When silver diffusion via vacancies in nickel disilicide (NiSi2) (space group Fm-3m) (on Si's site, paired with a vacancy of Si) is calculated with PBEsol on r2SCAN geometries (remark: the same calculation in r2SCAN missed its lab check; an upper bound), the activation energy of diffusion at a fixed vacancy concentration is 1.46 eV.
We ran r2SCAN on rhenium diffusion via vacancies in rhodium aluminide (RhAl) (space group Pm-3m) (on Rh's site, paired with a vacancy of Rh) (remark: this method missed its lab check) and found that its activation energy of diffusion at a fixed vacancy concentration is 4.71 eV.
When cobalt diffusion via vacancies in OsAl (space group Pm-3m) (on Al's site, paired with a vacancy of Al) is calculated with PBEsol on r2SCAN geometries (remark: the same calculation in r2SCAN missed its lab check; an upper bound), the activation energy of diffusion at a fixed vacancy concentration is 3.74 eV.
We ran r2SCAN on rhenium diffusion via vacancies in hafnium diboride (HfB2) (space group P6/mmm) (on Hf's site, paired with a vacancy of Hf) (remark: this method missed its lab check; may not be converged with the cell's size) and found that its activation energy of diffusion at a fixed vacancy concentration is 5.22 eV.
We ran optB86b-vdW on r2SCAN geometries on rhodium diffusion via vacancies in titanium trialuminide (TiAl3) (space group I4/mmm) (starting from Rh on Al's site and a vacancy of Al, whose lowest pair has Rh moved to Ti's site) (remark: the same calculation in r2SCAN missed its lab check) and found that its activation energy of diffusion at a fixed vacancy concentration is 0.77 eV.
When silver diffusion via vacancies in Ni2Al3 (space group P-3m1) (on Ni's site, paired with a vacancy of Ni) is calculated with r2SCAN (remark: this method missed its lab check; the whole cell distorts, so it may depend on the cell's size; an upper bound), the activation energy of diffusion at a fixed vacancy concentration is 2.75 eV.
When platinum diffusion via vacancies in vanadium aluminum carbide (V2AlC) (space group P6_3/mmc) (on Al's site, paired with a vacancy of Al) is calculated with r2SCAN (remark: this method missed its lab check), the activation energy of diffusion at a fixed vacancy concentration is 0.99 eV.
When silver diffusion via vacancies in purple plague (AuAl2) (space group Fm-3m) (on Al's site, paired with a vacancy of Al) is calculated with r2SCAN (remark: this method missed its lab check), the activation energy of diffusion at a fixed vacancy concentration is 0.94 eV.
When W migration by the vacancy mechanism in ZrSi2 (space group Cmcm) (on Zr's site, paired with a vacancy of Zr, axes c < a < b) is calculated with optB86b-vdW on r2SCAN geometries (remark: the same calculation in r2SCAN missed its lab check; an upper bound), the activation energy of diffusion at a fixed vacancy concentration is 4.33 eV.
We ran PBEsol on r2SCAN geometries on Si migration by the vacancy mechanism in VN (space group P-6m2) (on V's site, paired with a vacancy of V) (remark: the same calculation in r2SCAN missed its lab check; a structure wasn't relaxed in its final electronic state) and found that its activation energy of diffusion at a fixed vacancy concentration is 2.22 eV.
We ran r2SCAN on Na migration by the vacancy mechanism in Ru2Al3 (space group I4/mmm) (on Al's site, paired with a vacancy of Al) (remark: this method missed its lab check; an upper bound) and found that its activation energy of diffusion at a fixed vacancy concentration is 1.05 eV.
We ran optB86b-vdW on r2SCAN geometries on beryllium diffusion via vacancies in molybdenum phosphide (MoP) (space group P-6m2) (on P's site, paired with a vacancy of P) (remark: the same calculation in r2SCAN missed its lab check) and found that its activation energy of diffusion at a fixed vacancy concentration is 2.10 eV.
We ran optB86b-vdW on r2SCAN geometries on palladium diffusion via vacancies in tungsten disilicide (WSi2) (space group I4/mmm) (on W's site, paired with a vacancy of W) (remark: the same calculation in r2SCAN missed its lab check; may not be converged with the cell's size; an upper bound) and found that its activation energy of diffusion at a fixed vacancy concentration is 6.08 eV.
We ran PBEsol on r2SCAN geometries on silver diffusion via vacancies in tantalum diboride (TaB2) (space group P6/mmm) (on Ta's site, paired with a vacancy of Ta) (remark: the same calculation in r2SCAN missed its lab check; an upper bound) and found that its activation energy of diffusion at a fixed vacancy concentration is 5.76 eV.
We ran RPBE on r2SCAN geometries on scandium diffusion via vacancies in Ti2AlC (space group P6_3/mmc) (on Al's site, paired with a vacancy of Al) (remark: the same calculation in r2SCAN missed its lab check; a structure wasn't relaxed in its final electronic state) and found that its activation energy of diffusion at a fixed vacancy concentration is 0.94 eV.
We ran RPBE on r2SCAN geometries on tungsten diffusion via vacancies in IrAl (space group Pm-3m) (on Al's site, paired with a vacancy of Al) (remark: the same calculation in r2SCAN missed its lab check; may not be converged with the cell's size) and found that its activation energy of diffusion at a fixed vacancy concentration is 2.96 eV.
When diffusion of nitrogen-site platinum via nitrogen vacancies in TiTaN2 (space group I4_1/amd) (an ordered alloy) is calculated with PBEsol on r2SCAN geometries (remark: the same calculation in r2SCAN missed its lab check), the activation energy of diffusion at a fixed vacancy concentration is 2.26 eV.
We ran PBEsol on r2SCAN geometries on lithium diffusion via vacancies in trinickel silicide (Ni3Si) (space group Pm-3m) (on Ni's site, paired with a vacancy of Ni) (remark: the same calculation in r2SCAN missed its lab check; an upper bound) and found that its activation energy of diffusion at a fixed vacancy concentration is 0.99 eV.
We ran optB86b-vdW on r2SCAN geometries on gallium diffusion via vacancies in tantalum carbide (TaC) (space group Fm-3m) (on C's site, paired with a vacancy of C) (remark: the same calculation in r2SCAN missed its lab check) and found that its activation energy of diffusion at a fixed vacancy concentration is 3.30 eV.
When zirconium diffusion via vacancies in scandium trialuminide (Al3Sc) (space group Pm-3m) (starting from Zr on Al's site and a vacancy of Al, whose lowest pair has Zr moved to Sc's site) is calculated with RPBE on r2SCAN geometries (remark: the same calculation in r2SCAN missed its lab check; an upper bound), the activation energy of diffusion at a fixed vacancy concentration is 0.94 eV.
We ran RPBE on r2SCAN geometries on rhenium diffusion via vacancies in niobium nitride (NbN) (space group P-6m2) (on Nb's site, paired with a vacancy of Nb) (remark: the same calculation in r2SCAN missed its lab check) and found that its activation energy of diffusion at a fixed vacancy concentration is 2.86 eV.
We ran r2SCAN on rhodium diffusion via vacancies in titanium carbide (TiC) (space group Fm-3m) (on C's site, paired with a vacancy of C) (remark: this method missed its lab check) and found that its activation energy of diffusion at a fixed vacancy concentration is 2.16 eV.
When K migration by the vacancy mechanism in Ta2AlC (space group P63/mmc) (on Al's site, paired with a vacancy of Al) is calculated with PBEsol on r2SCAN geometries (remark: the same calculation in r2SCAN missed its lab check), the activation energy of diffusion at a fixed vacancy concentration is 0.52 eV.